crystal; symmetry; case; functional; remark; result
MoO(NH3)Cl on β-Mo2N(001) with both Mo and N atoms in the terminating layer; -; -; rev-vdW-DF2; this method missed its lab check; energy of formation from Mo(s), HCl(g), NH3(g), H2O(g) and H2(g) -3.60 eV
rhombohedral ZnInGaO4 (indium gallium zinc oxide); R3m, No. 160; lanthanum-on-gallium substitution; DD-RSH-CAM; -; "q_max (stable charge states) 1 e; minimum stable charge q_min 0.00 e"
layered hexagonal phase of AlN containing magnesium at 8.33% and titanium at 8.33% of the cation sites, constrained to stay flat; -; wz (0001) in-plane lattice, ε∥ = 0%, 1 SQS, Al40Mg4Ti4N48; r2SCAN+rVV10; not checked against measurements; energy relative to the wurtzite film 318.7 meV per formula unit
isolated system of one neutral silver atom and one neutral cadmium atom; -; lowest-lying state found, central collision (b = 0), energy in the centre-of-mass frame; scalar-relativistic r2SCAN; not checked against measurements; "distance of closest approach r0 at E = 1 eV 2.117 Å; distance of closest approach r0 at E = 3 eV 1.966 Å; distance of closest approach r0 at E = 10 eV 1.740 Å; distance of closest approach r0 at E = 30 eV 1.502 Å; distance of closest approach r0 at E = 100 eV 1.222 Å; distance of closest approach r0 at E = 300 eV 0.960 Å"
cubic NiSi2 (nickel disilicide); Fm-3m, No. 225; random substitution of silicon by nickel, Si-site fraction 4%, overall site fraction 2.9/100; LDA on PBEsol geometries; -; Fermi-level DOS per atom 0.27 states/(eV atom)
clean Ru(0001) surface; -; "surface Ru atom (bonded to 9 Ru, and to Cl of the adsorbate; level with the adsorbate-free surface's top heavy atom; one of 3 alike) beside the adsorbed product of the step HfCl4 → HfCl3* + Cl*, 0.99 nm⁻² coverage"; r2SCAN on r2SCAN+rVV10 geometries; the product may have lower forms; "ground-state partial charge on Ru from Bader analysis 0.07 e; Bader charge of Ru with the core hole (hole charge included) -0.21 e"
single Mn atom on free-standing monolayer 1H-WS2 with a single W vacancy; -; -; r2SCAN+rVV10; "not checked against measurements; the atom falls into the opening, which then holds it; leaving the opening costs more"; through-sheet diffusion barrier from where the atom lands 0.00 eV
IrF(ads) → Ir(ads) + F(ads) on O-covered Ir(211) (11.0 O atoms/nm²); -; surface cell area 1.09 nm²; optB88-vdW//rev-vdW-DF2; "the same calculation in rev-vdW-DF2 missed its lab check on clean surfaces' barriers; the barrier may be too high, as the path starts above the reactants' lowest state; the layer rearranges into a higher form than its reference, and a lower one may exist; the search may have missed a lower arrangement of the layer"; change in apparent activation energy relative to the clean surface, both measured from the gas phase 1.47 eV
gas-phase reaction Au(NH3)⁺ → Au + NH3⁺; -; -; ωB97M-V//ωB97X-D3(BJ); not checked against measurements; dissociation energy D_0 3.97 eV
amorphous TiO2 with 4.1 OH per nm²; -; "reaction [C5H7O2]* + Ru(tmm)(CO)3 → [C5H7O2]Ru(tmm)(CO)2* + CO (Ru(tmm)(CO)3 = tricarbonyl(trimethylenemethane)ruthenium) at a full inhibitor layer of acetylacetone (enol) (bound by Hacac + OH* → C5H7O2* + H2O; 2.0 per nm²), less one molecule per cell,, 1.46 nm² cell"; optB88-vdW//r2SCAN+rVV10; "not checked against measurements; an unconfirmed saddle; one patch of a glass that a learned potential made"; "ΔETS (vs. separated reactants) 1.04 eV; ΔE‡ (from the adsorbed state) 2.01 eV"
β-Si3N4(0001) with 6.0 NH2 and 6.0 NH per nm²; -; band of the antisymmetric Si-N stretch of NH bonded to two Si (one mode per cell) at the reacting site after the step N-H* + SiMe2(NMe2)2 → N-SiMe2(NMe2)* + HNMe2, 1.5 nm² cell; r2SCAN+rVV10; "such values missed their lab check in r2SCAN+rVV10; the product may have lower forms"; vibrational frequency in the harmonic approximation 986 1/cm
gas-phase reaction AlH2(CH2CHCH2) → AlH2 + CH2CHCH2; -; -; PBE0-D3(BJ); not checked against measurements; "enthalpy of reaction at 298 K 283.3 kJ/mol; molar reaction entropy at 298 K, 1 bar 166 J/(mol K)"